Computed values

r2SCAN+rVV10 run on glassy GeSe, reaction Ge-Ge + H2S → Ge-SH + H-Ge of one molecule with one Ge-Ge bond, at one representative 2.72 Å bond, attacked Ge coordinated to 2 Se and 1 Ge, leaving Ge coordinated to 2 Se and 2 Ge at 114°, 115° and 127° to that bond (remark: this method missed its lab check on reaction energies; a learned potential made the glass; other bonds change too; includes a lasting rearrangement of the glass) finished: free energy of reaction (each gas at 1 bar, 25 °C) = 1.10 eV, free energy of reaction (each gas at 1 bar, 400 °C) = 1.74 eV, free energy of reaction (each gas at 1 bar, 900 °C) = 2.55 eV
DD-PBE0 on HSE06 geometries run on MgO (space group Fm-3m), Al on Mg's site next to a vacancy of Mg, charge +1, spin 1, about C2v symmetry, nucleus: Mg with 6 O at 2.05 to 2.14 Å, 2.14 Å from the atom with the most spin, mean of 4 alike (remark: the sign means little, as η is near 1) finished: quadrupole coupling eQVzz/h of ²⁵Mg = -3.05 MHz
RPBE-D3(0) on r2SCAN+rVV10 geometries run on one Se atom on free-standing monolayer 1H-MoS2 with two S vacancies, one in each face and as close as they can be (remark: r2SCAN+rVV10 missed the one such barrier measured; bonds of the sheet break open; only between two bound sites, not for getting free; assumes that the spin changes freely; partly strain, at r2SCAN+rVV10's lattice constant) finished: barrier to pass through the sheet from where it lands = 3.71 eV
optB88-vdW//rev-vdW-DF2 run on the reaction Rh(CH2CHCH2)(CO)2* → Rh(CO)2* + CH2CHCH2* on Rh(111) precovered with 2.0 CH2CHCH2 per nm², 1.01 nm² cell (remark: the same calculation in rev-vdW-DF2 missed its lab check on clean surfaces' barriers; the layer rearranges into a higher form than its reference, and a lower one may exist; DFT didn't follow the whole path) finished: activation barrier from the adsorbed reactant = 1.13 eV, energy of the transition state relative to the gas-phase reactant = -2.11 eV, energy of the transition state less that on the clean surface, both relative to the gas = 0.53 eV
r2SCAN+rVV10 run on single-atom Pt adsorbate on free-standing penta-PdSe2 monolayer (remark: the same atoms are lower as another defect; such values missed their lab check) finished: transition level above valence band (+1/0) = -0.10 eV, transition level below conduction band (+1/0) = 1.71 eV, transition level relative to the vacuum level (+1/0) = -5.71 eV, transition level above valence band (0/-1) = 1.19 eV, transition level below conduction band (0/-1) = 0.42 eV, transition level relative to the vacuum level (0/-1) = -4.42 eV
RPBE on r2SCAN geometries run on hexagonal Ti3SiC2 (space group P6_3/mmc), vacancy-assisted Re migration, Si-site substitutional–vacancy pair, vacancy also on the Si site (remark: the same calculation in r2SCAN missed its lab check; diffusion in real samples may be far faster) finished: activation energy of diffusion with equilibrium vacancies (against bulk Si) = 2.90 eV
HSE run on InGaZnO4 (space group P2/m), Zn on Ga's site next to a vacancy of Ga, with its cations ordered, net spin 2 μB at charge 0 and 1 μB at charge -1 finished: mass-weighted displacement ΔQ between the charge states (0/-1) = 4.23 amu^½ Å, largest displacement of an atom between the charge states (0/-1) = 0.65 Å
r²SCAN run on amorphous In-Ga-Zn oxide (In:Ga:Zn = 3:2:1), O atom (bonded to 2 In and 1 Ga; 3.38 Å from the defect) at interstitial H (charge -1; as H on metal; nearest metals In at 1.8 Å, In at 2.2 Å, Ga at 3.0 Å, Zn at 3.6 Å and In at 3.7 Å) (remark: such values missed their lab check; a learned potential made the glass; usually not the lowest form at this charge; includes a lasting rearrangement of the glass) finished: quadrupole coupling C_Q of ¹⁷O = 5.23 MHz, field-gradient asymmetry η = 0.88
rev-vdW-DF2//r2SCAN+rVV10 run on initially bare 4H-SiC(11-20) after adsorption of 7.5 Cl per nm², removal of one surface atom as SiCl(g), lateral cell area of 1.07 nm² (remark: not checked against measurements; an upper bound) finished: removal energy (at the easiest site found, with any ligands taken from the surface) = 3.58 eV
r2SCAN+rVV10 run on Si(110) slab with H atoms on the remaining surface sites, band of the Si-C stretch of CH3 bonded to Si (mixed with the wag of SiH2 bonded to C and Ge; one mode per cell) at the reacting site after the step SiH3CH3(g) → SiH2CH3* + H* (at two bonded surface atoms (bare Ge and bare Ge)), lateral cell size 1.3 nm² (remark: the product may have lower forms) finished: harmonic wavenumber = 710 cm-1, harmonic wavenumber with D in place of H = 633 cm-1
HSE06 on r2SCAN geometries run on a-InZnO (In:Zn = 2:1), In atom (bonded to 6 O; 3.46 Å from the defect) at an O vacancy holding one H (charge +1; as H on metal; the missing O was bonded to 3 In and 1 Zn; nearest metals Zn at 2.0 Å, In at 2.1 Å, In at 2.2 Å, In at 2.8 Å and In at 3.5 Å) (remark: such values missed their lab check, which had only other elements; a learned potential made the glass) finished: quadrupole coupling C_Q of ¹¹⁵In = 94 MHz
HSE run on O-site F dopant in a-Ga2O3, O site, d(Ga–O) = 1.81, 1.87, 1.92 Å in the defect-free cell (remark: a learned potential made the glass; not checked against measurements; one site in one model) finished: Fermi level, counted upwards from the conduction band minimum, at which the ion takes two electrons and parts into a neutral O vacancy and a distant ion (charge +1) = -0.08 eV
RPBE//rev-vdW-DF2 run on deposition of solid W by WOF4(g) + 3 H2(g) → W(s) + H2O(g) + 4 HF(g) (remark: this method missed its lab check, putting depositions too far uphill) finished: electronic reaction energy = 2.08 eV, reaction free energy with each gas at 1 bar (200 °C) = 1.66 eV, reaction free energy with each gas at 1 bar (300 °C) = 1.48 eV, reaction free energy with each gas at 1 bar (400 °C) = 1.31 eV
TASK run on O interstitial defect near the Al2SiO5–GaN(0001) interface, 3.1 Å into the amorphous Al2SiO5 from interface 2, the N face, (000-1), of GaN against Al2SiO5, bonded to 1 Al + 1 O at charge +1, bonded to 1 Al + 1 Si at charge -2 (remark: one site in one model; includes a wider rearrangement of the stack; the defect moves or rebonds away from this site; the same calculation in HSE06 missed its lab check) finished: effective correlation energy U (charge -1) = -0.44 eV
HSE run on Ge, C on a lattice site neighboring a vacancy, at the measured lattice, charge -2, spin 1, about Cs symmetry, nucleus: Ge with 4 Ge at 2.44 to 2.48 Å, 3.55 Å from the atom with the most spin (remark: the isotropic part lacks core polarization) finished: isotropic ⁷³Ge hyperfine coupling a = -6.49 MHz, axial ⁷³Ge hyperfine coupling b (A∥ = a + 2b) = -1.31 MHz
DD-r2SCAN run on rhombohedral LaAlO3, La-site Ca neighboring the O vacancy, ground-state structure at each charge state q (remark: rough, as the host's stress is far from linear; the pair may not be bound; not checked against measurements) finished: relaxation volume (charge -1, Fermi level at the valence band top) = -3.2 Å³, relaxation volume (charge -1, Fermi level at the conduction band bottom) = -1.8 Å³, slope of the formation energy with tensile biaxial strain in the (001) plane (charge -1, Fermi level at the valence band top) = 81 meV/%, slope of the formation energy with tensile strain under uniaxial stress along [100] (charge -1, Fermi level at the valence band top, minimum over orientations) = -30 meV/%, slope of the formation energy with tensile strain under uniaxial stress along [100] (charge -1, Fermi level at the valence band top, maximum over orientations) = 44 meV/%